At the r2SCAN+rVV10 level, Cd3AsCl3(210) surface [Pnma, no. 62] shows a surface formation energy of 0.42 J m⁻².
At the r2SCAN level, Nb4Cr2Si5(110) surface [Ibam, no. 72] shows a surface formation energy of 1.67 J m⁻².
According to r2SCAN, La6ZnSi2(031) surface [Ama2, no. 40] has a surface formation energy of 0.85 J m⁻².
According to r2SCAN, Ho2MgTiO6(111) surface [P2_1/c, no. 14] has a surface formation energy of 1.41 J m⁻².